First-principles data

formula, system, functional, remark, result
polar orthorhombic (Pca21) Hf0.5Zr0.5O2 with La on 12.5% of the cation sites and Nb on 12.5% of the cation sites, "stress-free, one quasi-random Hf12Zr12La4Nb4O64 cell", r²SCAN+rVV10, -, effective coordination number of niobium 5.9; mean bond length of niobium atoms 2.017 angstrom; effective coordination number of oxygen 3.1; mean bond length of oxygen atoms 2.132 angstrom
tetragonal (P42/nmc) Hf0.5Zr0.5O2 doped with Nb on 12.5% of the cation sites and charge-compensating vacancies on 3.12% of the cation sites, "unstressed, disorder represented by a single Zr14Hf13Nb4O64 quasirandom cell", r²SCAN+rVV10, "the tetragonal cell is distorted, and is tetragonal only on average", effective coordination number of niobium 5.3; mean bond length of niobium atoms 1.968 angstrom; effective coordination number of hafnium 6.9; mean bond length of hafnium atoms 2.144 angstrom; effective coordination number of zirconium 6.4; mean bond length of zirconium atoms 2.136 angstrom